Ni$_2$CoWMoSi$_4$ in Cm by DFT (PBEsol) → longitudinal speed of sound in a polycrystal 6.181 km/s, transverse speed of sound in a polycrystal 3.057 km/s, elastic Debye temperature 426.2 K
Zn$_3$AuNiPtZr$_3$ in P3 by SCAN+rVV10 → density of states within about 0.4 eV of the Fermi level 0.548 states/eV per atom